r2SCAN+D3(BJ) predicts that ordered ZrS1.5Se0.5 (P-3m1) has a calculated energy gap of 0.9 eV. LDA+U predicts that Pb2Hg2ZnS5 (I-4m2) (in the unit cell of Cd2Hg2ZnS5) has a calculated energy gap of 0.6 eV. HSE gives GaPOS3 (P1) (-1.2% uniaxial strain along [001]) a calculated energy gap of 4.1 eV. PBE0 gives LaAlSe2 (P21) a calculated energy gap of 1.2 eV. HISS predicts that Cd3STe2 (Cmc21) (in the unit cell of Hg3STe2) has a calculated energy gap of 2.0 eV. HSEsol+SOC predicts that InGaBi2S2 (Cm) (+3.38% shear strain between [001] and [010]) has a calculated energy gap of 0.4 eV. r²SCAN gives Ba3Sr3As4P2 (P-62m) a calculated energy gap of 0.6 eV. HSE predicts that MgAgF4 (P21/c) has a calculated energy gap of 0.0 eV. HSE gives ScPtPdIn (F-43m) (-3.6% equibiaxial strain in (111)) a calculated energy gap of 0.0 eV. HSE gives Sn2PtS6 (P-3m1) (in the unit cell of Sn2PtSe6) a calculated energy gap of 1.4 eV. r²SCAN predicts that Cd2HfSnO6 (R3) (-1.5% equibiaxial strain in (0001)) has a calculated energy gap of 2.7 eV. LDA predicts that Al3N2P (P3m1) (shear strain of +4.5% between the [0001] and [11-20] directions) has a calculated energy gap of 0.0 eV. HSE gives NbVN2 (Pmm2) ((1+1) SL) a calculated energy gap of 0.0 eV. SCAN predicts that HfZrVN3 (P3m1) (remark: not the ground state; doubtful) has a calculated energy gap of 0.0 eV. HSEsol predicts that Ag2InSnSb2 (R3m) has a calculated energy gap of 0.0 eV. HSEsol gives ZrMoS3Te (P3m1) (at p = 4 GPa) a calculated energy gap of 0.0 eV.